Computed values

Formula & Symmetry & Case & Functional & Remark & Substitution energy [eV] \\
\hline
Pt4Ag5 & I4/mmm & Zn substituting for Pt, 1 in 12 & r²SCAN-L & doubtful: it includes the strain energy of another functional's geometry & -0.92 \\
Ag6GaSn & P4/mmm & Pb at the Ag position (next to 8 Ag and 4 Ga), 1 in 24 & HSE & doubtful: it includes the strain energy of another functional's geometry & 0.67 \\
SrPbHf2O6 & Amm2 & Se substituting for O (site 4 of 4), 1 in 18 & HSE & doubtful & 4.27 \\
V7Al & R-3m & Ga at the Al position, 1 in 4 & LDA & doubtful: it includes the strain energy of another functional's geometry & -0.13 \\
alpha-rhombohedral B & - & substitutional Co impurity (7-fold site), 1 in 48 & GGA-PBEsol & - & 1.14 \\
FeAl6 & Cmcm & Ni at the Fe position, 1 in 4 & LDA & doubtful: it includes the strain energy of another functional's geometry & 0.58 \\
InGaSTe & P-6m2 & Bi at the Te position, 1 in 8 & MACE-MPA-0+D3(BJ) (machine-learned potential) & - & 0.88 \\
Ti5Se4 & I4/m & In at the Ti position (12-fold site), 1 in 15 & HSE & - & 2.16 \\
Zr2TiMo3N6 & P312 & S at the N position, 1 in 18 & HSE & doubtful: it includes the strain energy of another functional's geometry & 0.98 \\
Hf5Ga & Cmmm & Pb at the Ga position, 1 in 6 & GGA-PBEsol & - & 0.75 \\
A15 Ta3Au & - & Co at the Au position, 1 in 8 & BEEF-vdW & doubtful: it includes the strain energy of another functional's geometry & -0.38 \\
Sc2Rh5B2Si & P4/mbm & Ga at the B position, 1 in 8 & GGA-PBEsol & - & 1.07 \\
wurtzite-stannite Cu2MnSiS4 & - & Te at the S position (site 2 of 3), 1 in 16 & r²SCAN & - & 1.53 \\
AgTaS3 & Cmcm & Pt at the Ag position, 1 in 6 & optB88-vdW & doubtful: it includes the strain energy of another functional's geometry & 1.15 \\
TiMo3S5Se3 & Cm & Sb at the Se position (site 2 of 3), 1 in 6 & OFR2 & doubtful: it includes the strain energy of another functional's geometry & 1.98 \\
chalcopyrite CdSnP2 & I-42d & Pt substituting for Sn, 1 in 8 & HSE & - & 1.42 \\
Sr2PdZnAl6 & R-3 & Si substituting for Al, 1 in 24 & PET-MAD-S 1.6 (machine-learned potential) & - & 0.26 \\
SnPtS3Te & P3m1 & P at the S position (site 2 of 3), 1 in 12 & SevenNet-l3i5 (machine-learned potential) & doubtful: it includes the strain energy of another functional's geometry & 0.03 \\
layered perovskite Sr2TiO4 & - & Ta at the Ti position, 1 in 9 & r²SCAN & - & 0.88 \\
BaMg6Sn2 & P4/mmm & Ag substituting for Mg (14-fold site), 1 in 24 & rev-vdW-DF2 & doubtful: it includes the strain energy of another functional's geometry & -0.15 \\
In2Ga4AlSb7 & Imm2 & Te at the Sb position (next to 1 Ga and 3 In), 1 in 14 & optPBE-vdW & doubtful & -0.08 \\
YTaGe & P4/nmm & Sb at the Ge position, 1 in 8 & rev-vdW-DF2 & doubtful: it includes the strain energy of another functional's geometry & 0.21 \\
MgScSe2 & P-3m1 & Cl at the Se position (next to 3 Mg and 3 Sc), 1 in 18 & GGA-PBEsol & - & 0.86 \\
RuO2 & P42/mnm & Zr at the Ru position, 1 in 8 & SOGGA & - & -5.83 \\
Zr6NO & P-31c & F at the O position, 1 in 4 & LDA & doubtful: it includes the strain energy of another functional's geometry & 2.08 \\
BaP2O4H4 & Ccce & N at the O position, 1 in 16 & HSE06+D3(BJ) & - & 5.38 \\
Ir2Pt & P-3m1 & Ag at the Pt position, 1 in 9 & vdW-DF2 & doubtful: it includes the strain energy of another functional's geometry & 0.54 \\
CsCl-type NiAl & - & Re at the Ni position, 1 in 16 & PET-OMat-S (machine-learned potential) & - & 1.47 \\
Ag4CdGe2S7 & Cc & B at the Ge position (site 2 of 2), 1 in 4 & PET-OMAD-S (machine-learned potential) & - & 0.37 \\
YbMgSn & P31m & Ga substituting for Sn (next to 3 Mg and 6 Yb), 1 in 9 & SevenNet-0 (machine-learned potential) & - & 0.60 \\
AuBiOSe & P21 & Te substituting for Se (site 1 of 2), 1 in 8 & HSE & doubtful: it includes the strain energy of another functional's geometry & 0.29 \\
RhTe6I3 & R-3c & Ir at the Rh position, 1 in 4 & SCAN+rVV10 & doubtful: it includes the strain energy of another functional's geometry & 0.38 \\